Relaxed structures from a DFT study of Ni on Ga's site at the perfect screw dislocation in GaAs (F-43m)

They can include metastable forms and reference structures, such as a clean host or a free molecule. Learned potentials proposed many of the starting structures, and made any amorphous part.

The defect in the dipole's cell (As288Ga287Ni, net moment 1 μB), relaxed in r2SCAN:
576
Lattice="21.2493 -19.6576 2.0034 20.655 19.6576 -2.0062 0 0 16.0337" pbc="T T T"
Ga 30.11 10.223 -0.965
As 13.842 9.348 -0.753
As 27.778 9.461 -0.752
Ga 13.838 6.893 -0.68
As 25.468 6.179 -0.563
Ga 16.154 10.185 -0.601
Ga 23.125 10.261 -0.567
As 16.152 12.644 -0.569
Ga 25.43 13.558 -0.589
As 18.51 6.127 -0.508
Ga 20.822 6.966 -0.489
As 20.811 9.421 -0.531
As 23.114 12.718 -0.505
Ga 18.463 13.478 -0.475
Ga 18.54 3.673 -0.363
As 18.439 15.931 -0.325
Ga 20.738 16.785 -0.292
Ga 40.726 0.402 0.031
As 20.658 19.234 -0.023
Ga 5.786 0.483 0.116
Ga 30.077 0.548 0.293
As 25.709 -3.654 0.378
Ga 14.123 -2.956 0.384
As 5.687 2.923 0.389
Ga 28.024 -2.806 0.463
Ga 35.922 3.558 0.47
Ga 8.003 3.698 0.622
As 11.854 -3.885 0.697
As 33.63 2.582 0.692
As 8.009 6.166 0.733
As 30.41 -6.929 0.827
Ga 11.812 -6.301 0.778
Ga 31.296 6.938 0.915
As 10.336 9.41 0.976
As 31.295 9.401 0.988
As 9.461 -6.976 1.125
Ga 10.33 6.947 1.059
Ga 32.715 -6.115 1.179
As 28.945 6.25 1.221
Ga 12.666 10.189 1.198
As 32.7 -3.621 1.26
As 12.726 2.785 1.33
Ga 28.957 3.828 1.301
Ga 26.617 10.278 1.295
As 15.017 6.094 1.37
Ga 24.305 6.997 1.449
As 17.323 9.384 1.419
As 24.297 9.454 1.421
As 26.616 12.74 1.367
Ga 14.966 13.497 1.398
Ga 7.04 -2.769 1.532
Ga 35.01 -2.821 1.511
Ga 15.03 3.635 1.518
As 21.992 6.156 1.523
Ga 17.331 6.926 1.472
Ga 19.637 10.219 1.473
As 19.625 12.674 1.524
Ga 21.935 13.515 1.524
As 4.738 -3.64 1.589
As 26.668 2.906 1.576
As 10.711 -0.569 1.663
As 19.712 2.852 1.678
Ga 22.015 3.7 1.662
As 21.898 15.968 1.684
As 34.888 -0.325 1.777
Ga 12.945 0.369 1.919
Ga 26.645 0.437 1.883
As 17.506 -0.453 2.022
As 24.367 -0.395 1.97
Ga 2.281 0.439 2.01
Ga 19.799 0.404 1.966
Ga 37.234 0.392 2.034
As 6.955 -0.333 2.1
As 20.002 -16.807 2.304
Ga 22.306 -15.952 2.314
As 22.202 -3.691 2.283
Ga 17.572 -2.904 2.274
Ga 24.506 -2.836 2.317
As 22.282 -13.499 2.45
As 19.922 -6.993 2.442
Ga 22.233 -6.146 2.443
As 15.271 -3.754 2.405
As 37.176 2.829 2.413
Ga 4.532 3.731 2.411
Ga 17.61 -12.765 2.503
Ga 24.595 -12.66 2.52
As 17.612 -10.3 2.549
As 24.594 -10.202 2.547
Ga 19.928 -9.452 2.495
Ga 15.281 -6.208 2.542
As 15.289 -13.617 2.61
As 26.914 -6.901 2.6
As 29.274 -3.621 2.601
Ga 10.612 -2.916 2.616
Ga 26.907 -9.357 2.677
As 9.174 3.013 2.724
Ga 12.966 -9.482 2.767
As 12.97 -7.031 2.778
Ga 29.244 -6.09 2.776
Ga 32.483 3.632 2.751
Ga 30.051 0.609 2.895
As 32.476 6.099 2.854
Ga 30.114 10.242 3.044
Ga 9.073 0.608 3.071
As 11.522 6.112 3.132
As 33.915 -7.012 3.18
Ga 8.29 -6.103 3.193
Ga 11.523 3.644 3.228
Ga 31.575 -2.896 3.337
As 30.132 3.011 3.26
Ga 13.84 6.924 3.329
Ga 27.784 7.009 3.278
As 13.829 9.388 3.255
As 27.784 9.464 3.273
As 8.314 -3.632 3.367
As 25.469 6.186 3.447
Ga 16.145 10.21 3.395
Ga 23.122 10.253 3.442
As 16.133 12.675 3.421
Ga 25.426 13.548 3.412
As 36.2 -3.685 3.519
As 18.503 6.115 3.499
Ga 20.816 6.958 3.517
As 20.808 9.414 3.476
As 23.112 12.709 3.501
Ga 18.452 13.491 3.531
As 16.218 2.811 3.582
Ga 18.529 3.659 3.646
Ga 25.491 3.731 3.563
Ga 38.518 -2.892 3.691
Ga 3.543 -2.833 3.653
As 23.187 2.888 3.684
As 18.421 15.945 3.683
Ga 20.724 16.794 3.72
As 27.929 -0.33 3.875
As 3.383 -0.394 3.998
As 20.969 -0.422 3.99
As 38.465 -0.446 3.969
Ga 16.266 0.372 3.965
Ga 23.251 0.439 3.956
Ga 33.933 0.407 4.006
Ga 40.753 0.41 4.012
As 20.636 19.242 4.006
As 13.937 -0.483 4.07
Ga 5.651 0.439 4.082
As 23.478 -16.77 4.294
Ga 18.829 -15.987 4.34
As 18.741 -3.727 4.291
Ga 21.041 -2.872 4.258
As 31.701 -0.556 4.287
Ga 18.763 -6.181 4.441
As 25.697 -3.636 4.384
Ga 14.079 -2.928 4.391
Ga 28 -2.765 4.437
As 5.707 2.907 4.399
As 18.803 -13.535 4.485
As 25.761 -13.473 4.53
Ga 21.115 -12.693 4.463
As 21.106 -10.238 4.502
Ga 23.421 -9.397 4.535
As 16.455 -7.024 4.531
As 23.413 -6.939 4.473
Ga 35.981 3.639 4.478
Ga 16.457 -9.479 4.57
Ga 25.728 -6.095 4.559
Ga 14.14 -12.766 4.656
Ga 28.074 -12.652 4.699
As 14.146 -10.313 4.721
As 28.076 -10.2 4.703
As 11.745 -3.664 4.682
As 33.675 2.8 4.67
Ga 7.996 3.833 4.683
As 30.412 -6.964 4.843
Ga 11.76 -6.15 4.778
As 7.986 6.255 4.757
Ga 30.402 -9.419 4.93
Ga 31.282 6.937 4.919
As 10.337 9.414 4.988
As 31.289 9.399 4.993
As 9.453 -6.95 5.14
Ga 10.332 6.957 5.067
Ga 32.762 -6.288 5.186
As 28.961 6.163 5.242
Ga 12.663 10.186 5.244
As 32.807 -3.874 5.258
Ga 28.956 3.697 5.349
Ga 26.605 10.288 5.301
As 12.719 2.736 5.368
As 15.01 6.078 5.373
As 17.318 9.387 5.415
As 24.293 9.448 5.43
As 26.6 12.74 5.378
Ga 14.977 13.454 5.436
Ga 7.058 -2.812 5.508
Ga 15.027 3.611 5.533
As 21.987 6.157 5.53
Ga 17.325 6.924 5.475
Ga 24.299 6.992 5.458
Ga 19.635 10.22 5.477
As 19.624 12.678 5.525
Ga 21.938 13.52 5.528
As 4.743 -3.656 5.59
Ga 35.072 -2.935 5.568
As 26.641 2.923 5.586
Ga 9.035 0.554 5.679
As 19.71 2.852 5.682
Ga 22.014 3.703 5.665
As 21.904 15.977 5.686
Ga 26.744 0.483 5.849
As 35.141 -0.489 5.91
Ga 19.785 0.402 5.94
As 17.502 -0.46 5.968
As 6.826 -0.39 6.034
As 24.439 -0.379 5.979
Ga 37.382 0.382 6.035
Ga 12.851 0.329 6.133
Ga 2.276 0.439 6.059
As 20.008 -16.803 6.307
Ga 22.31 -15.957 6.318
As 22.212 -3.681 6.299
Ga 17.563 -2.909 6.268
Ga 24.515 -2.822 6.334
As 15.264 -3.762 6.385
As 37.196 2.815 6.406
Ga 4.529 3.729 6.394
As 22.287 -13.502 6.456
Ga 17.63 -12.73 6.514
Ga 24.598 -12.662 6.529
Ga 19.938 -9.436 6.508
As 19.929 -6.98 6.457
Ga 15.279 -6.216 6.537
Ga 22.241 -6.136 6.455
As 15.318 -13.562 6.626
As 17.625 -10.274 6.563
As 24.589 -10.207 6.555
As 26.9 -6.927 6.602
As 29.225 -3.651 6.577
Ga 12.961 -9.484 6.741
Ga 26.907 -9.384 6.679
As 12.961 -7.029 6.726
As 9.167 2.869 6.657
Ga 29.22 -6.108 6.772
Ga 10.61 -3.016 6.83
Ga 32.434 3.647 6.8
As 31.653 -0.582 6.883
As 32.46 6.11 6.866
Ga 31.563 -3.008 7.142
As 10.695 -0.59 7.086
As 11.505 6.102 7.136
Ga 30.108 10.23 7.054
Ga 8.269 -6.111 7.214
Ga 11.478 3.64 7.205
As 33.912 -7.02 7.254
As 30.121 2.879 7.334
Ga 13.837 6.891 7.336
Ga 27.773 7.019 7.254
As 13.84 9.345 7.264
As 27.776 9.466 7.266
As 8.272 -3.653 7.407
Ga 16.154 10.18 7.411
Ga 23.125 10.26 7.449
As 16.15 12.635 7.442
Ga 25.43 13.556 7.428
As 18.509 6.129 7.506
As 25.466 6.182 7.454
Ga 20.822 6.965 7.527
As 20.809 9.422 7.484
As 23.113 12.718 7.511
Ga 18.458 13.477 7.542
As 36.213 -3.752 7.582
As 16.241 2.818 7.598
Ga 25.483 3.727 7.599
Ga 38.511 -2.905 7.718
Ga 3.555 -2.826 7.656
As 23.176 2.889 7.691
Ga 18.54 3.674 7.652
As 18.431 15.931 7.694
Ga 20.73 16.785 7.728
Ga 33.803 0.332 7.846
As 27.783 -0.39 7.95
Ga 23.229 0.438 7.934
As 38.45 -0.46 8.034
As 3.472 -0.383 8.019
As 20.934 -0.418 7.986
Ga 16.43 0.381 7.968
As 20.632 19.232 8.013
As 14.189 -0.504 8.057
Ga 40.728 0.403 8.053
Ga 5.78 0.48 8.139
As 23.472 -16.767 8.308
Ga 18.838 -15.987 8.35
As 18.724 -3.719 8.298
Ga 21.026 -2.867 8.263
Ga 29.991 0.561 8.29
Ga 18.753 -6.175 8.45
As 25.699 -3.656 8.396
Ga 14.124 -2.955 8.4
As 5.683 2.921 8.409
As 18.81 -13.535 8.491
As 25.763 -13.473 8.543
Ga 21.119 -12.695 8.469
As 21.109 -10.241 8.509
Ga 23.421 -9.401 8.545
As 16.442 -7.014 8.542
As 23.411 -6.947 8.483
Ga 28.013 -2.811 8.477
Ga 35.978 3.607 8.464
Ga 16.448 -9.471 8.581
Ga 25.725 -6.11 8.567
As 33.671 2.731 8.633
Ga 8 3.695 8.641
Ga 14.132 -12.745 8.667
Ga 28.07 -12.632 8.743
As 14.126 -10.283 8.731
As 28.075 -10.182 8.729
As 11.855 -3.883 8.713
As 30.402 -6.947 8.846
Ga 11.813 -6.299 8.795
As 8.006 6.161 8.751
Ga 30.407 -9.411 8.942
Ga 31.289 6.951 8.937
As 10.332 9.401 8.995
As 31.294 9.409 9.01
As 9.462 -6.972 9.142
Ga 10.327 6.94 9.078
Ga 32.71 -6.148 9.201
As 28.941 6.255 9.238
Ga 12.662 10.174 9.219
As 32.697 -3.666 9.284
As 12.726 2.784 9.347
Ga 28.95 3.833 9.311
Ga 26.618 10.278 9.314
As 15.016 6.093 9.387
As 17.322 9.382 9.435
As 24.297 9.454 9.439
As 26.617 12.739 9.385
Ga 14.975 13.444 9.433
Ga 15.03 3.634 9.535
As 21.992 6.156 9.54
Ga 17.331 6.925 9.488
Ga 24.305 6.997 9.467
Ga 19.636 10.218 9.489
As 19.624 12.673 9.54
Ga 21.934 13.514 9.54
As 4.738 -3.641 9.606
Ga 35.028 -2.925 9.576
Ga 7.04 -2.772 9.55
As 26.662 2.907 9.592
As 10.712 -0.57 9.68
As 19.711 2.854 9.695
Ga 22.014 3.7 9.681
As 21.897 15.967 9.7
As 34.89 -0.488 9.914
Ga 12.946 0.368 9.935
Ga 26.605 0.439 9.901
As 17.506 -0.452 10.04
As 24.339 -0.396 9.991
Ga 2.262 0.437 10.039
Ga 19.799 0.406 9.984
Ga 37.206 0.37 10.034
As 6.955 -0.336 10.119
As 20.005 -16.806 10.322
Ga 22.307 -15.953 10.333
As 22.198 -3.691 10.301
Ga 17.573 -2.903 10.292
Ga 24.5 -2.836 10.335
As 15.271 -3.752 10.423
As 37.162 2.81 10.421
Ga 4.527 3.728 10.431
As 22.282 -13.499 10.468
Ga 17.624 -12.745 10.518
Ga 24.594 -12.662 10.538
Ga 19.933 -9.445 10.513
As 19.923 -6.988 10.461
Ga 22.233 -6.144 10.461
As 15.309 -13.586 10.62
As 17.62 -10.286 10.566
As 24.591 -10.204 10.565
As 26.907 -6.907 10.617
Ga 15.281 -6.206 10.561
As 29.263 -3.631 10.612
Ga 10.612 -2.917 10.633
Ga 26.904 -9.361 10.693
As 9.174 3.012 10.742
Ga 12.968 -9.479 10.786
As 12.971 -7.029 10.797
Ga 29.236 -6.098 10.79
Ga 32.479 3.622 10.775
Ga 30.028 0.605 10.887
As 32.48 6.089 10.866
Ga 9.074 0.607 11.088
Ga 30.118 10.233 11.07
As 33.913 -7.032 11.204
Ga 8.291 -6.107 11.213
Ga 11.523 3.641 11.247
As 11.521 6.109 11.15
Ga 31.564 -2.924 11.345
As 30.127 3.005 11.264
Ga 13.84 6.92 11.349
Ga 27.785 7.007 11.299
As 13.83 9.382 11.277
As 27.785 9.462 11.293
As 8.315 -3.634 11.384
Ga 16.15 10.194 11.422
Ga 25.427 13.547 11.429
As 18.503 6.115 11.517
As 25.47 6.186 11.466
Ga 20.816 6.958 11.534
As 20.807 9.413 11.492
Ga 23.122 10.252 11.459
As 16.141 12.651 11.455
As 23.112 12.708 11.517
As 36.214 -3.763 11.56
As 16.218 2.811 11.6
Ga 25.491 3.731 11.581
Ga 18.454 13.485 11.551
Ga 38.507 -2.907 11.717
Ga 3.542 -2.835 11.67
As 23.187 2.889 11.704
Ga 18.529 3.659 11.664
As 18.423 15.939 11.703
Ga 20.724 16.789 11.738
As 27.911 -0.33 11.876
As 38.385 -0.462 12.013
As 3.382 -0.396 12.016
As 20.965 -0.422 12.013
Ga 16.266 0.372 11.983
Ga 23.245 0.44 11.983
As 20.629 19.238 12.02
As 13.937 -0.483 12.087
Ga 33.887 0.328 12.086
Ga 5.65 0.438 12.098
Ga 40.697 0.398 12.051
As 23.471 -16.772 12.316
As 18.739 -3.727 12.31
Ga 21.04 -2.872 12.278
As 31.647 -0.586 12.274
Ga 18.817 -16.001 12.357
As 25.697 -3.636 12.4
Ga 14.079 -2.928 12.409
As 5.707 2.907 12.417
As 18.798 -13.545 12.5
As 25.757 -13.476 12.549
Ga 21.11 -12.699 12.481
As 21.105 -10.241 12.519
As 16.454 -7.024 12.55
As 23.413 -6.941 12.491
Ga 18.762 -6.181 12.459
Ga 27.999 -2.76 12.451
Ga 35.972 3.617 12.494
Ga 16.457 -9.479 12.588
Ga 23.42 -9.398 12.553
Ga 25.728 -6.094 12.577
Ga 14.146 -12.77 12.672
Ga 28.071 -12.655 12.717
As 14.147 -10.317 12.739
As 28.072 -10.203 12.72
As 11.745 -3.666 12.7
As 33.676 2.75 12.674
Ga 7.996 3.833 12.7
Ga 11.76 -6.152 12.798
As 7.986 6.256 12.774
Ga 30.397 -9.424 12.948
As 30.404 -6.971 12.858
Ga 31.297 6.901 12.949
As 10.337 9.416 13.005
As 31.295 9.373 13.018
Ga 10.333 6.957 13.084
As 9.454 -6.956 13.163
Ga 32.752 -6.302 13.204
As 32.791 -3.89 13.274
As 28.966 6.152 13.261
Ga 12.664 10.188 13.262
Ga 26.605 10.287 13.32
As 12.72 2.735 13.385
Ga 28.962 3.685 13.368
As 15.011 6.076 13.392
As 17.321 9.38 13.441
As 24.292 9.448 13.448
As 26.6 12.739 13.396
Ga 7.06 -2.813 13.523
As 21.987 6.157 13.548
Ga 17.327 6.92 13.497
Ga 24.299 6.991 13.477
Ga 19.637 10.218 13.496
As 19.629 12.675 13.544
Ga 14.978 13.451 13.461
Ga 21.941 13.519 13.545
As 4.745 -3.657 13.606
Ga 35.06 -2.98 13.574
As 26.645 2.918 13.603
Ga 15.028 3.61 13.551
Ga 9.039 0.554 13.694
As 19.711 2.852 13.7
Ga 22.015 3.703 13.684
As 21.91 15.975 13.7
Ga 26.761 0.479 13.873
As 17.501 -0.461 13.987
As 6.831 -0.391 14.048
As 24.451 -0.379 14.001
Ga 19.783 0.402 13.962
As 35.001 -0.57 14.063
Ga 37.271 0.348 14.11
Ga 2.271 0.439 14.072
Ga 12.851 0.328 14.151
As 19.988 -16.812 14.331
Ga 22.296 -15.964 14.339
As 22.213 -3.681 14.317
Ga 17.562 -2.91 14.286
As 15.263 -3.764 14.404
Ga 24.518 -2.822 14.351
As 37.157 2.791 14.442
Ga 4.528 3.731 14.41
As 22.281 -13.507 14.475
Ga 17.624 -12.741 14.53
Ga 24.595 -12.661 14.547
Ga 19.935 -9.44 14.524
As 19.929 -6.983 14.474
Ga 22.241 -6.138 14.473
As 15.313 -13.58 14.643
As 17.622 -10.283 14.58
As 24.592 -10.204 14.572
As 26.913 -6.912 14.619
Ga 15.277 -6.219 14.555
As 29.25 -3.612 14.589
Ga 26.912 -9.375 14.696
As 12.96 -7.036 14.744
As 9.169 2.869 14.673
Ga 12.962 -9.493 14.76
Ga 29.238 -6.081 14.787
Ga 10.61 -3.017 14.847
Ga 32.456 3.546 14.838
As 31.819 -0.485 14.857
As 32.477 6.044 14.898
Ga 31.594 -2.925 15.149
As 10.696 -0.591 15.103
Ga 8.269 -6.112 15.232
Ga 11.479 3.641 15.222
As 11.507 6.104 15.153
As 33.911 -7.016 15.273
Ga 27.777 7.013 15.272
As 8.272 -3.654 15.424
As 30.121 2.863 15.358
As 36.211 -3.752 15.601
As 16.241 2.817 15.616
Ga 25.487 3.724 15.616
Ga 38.51 -2.909 15.737
Ga 3.559 -2.826 15.67
As 23.18 2.888 15.708
Ni 33.8 0.347 15.858
As 3.482 -0.382 16.026
As 20.94 -0.419 16.005
As 27.844 -0.388 15.962
Ga 16.429 0.381 15.986
Ga 23.238 0.437 15.954
As 14.187 -0.505 16.074
As 38.447 -0.464 16.058
As 23.47 -16.768 16.324
As 18.724 -3.722 16.315
Ga 21.027 -2.868 16.28
Ga 18.809 -16.007 16.374
As 18.796 -13.551 16.509
Ga 21.109 -12.704 16.488
As 21.105 -10.247 16.526
As 23.414 -6.948 16.499
Ga 18.752 -6.179 16.466
As 25.764 -13.47 16.559
Ga 16.445 -9.48 16.598
Ga 23.419 -9.404 16.562
As 16.44 -7.021 16.56
Ga 25.73 -6.108 16.583
Ga 14.127 -12.765 16.687
As 14.124 -10.298 16.749
As 28.079 -10.175 16.745
Ga 28.072 -12.626 16.76
Ga 30.412 -9.398 16.957
